rev-vdW-DF2 gives C diffusion along the coincidence interface of Cu(111) with two sheets of graphene (matched at 12:13 surface cells, rotated by 16.1°, graphene strained by -1.5% and -1.5%) (remark: the same calculation in r2SCAN missed its lab check; an idealized interface) an energy of substitutional C relative to the lowest-energy C configuration there of 0.71 eV and a ΔE(C_i) relative to the most stable C state there of 0.00 eV.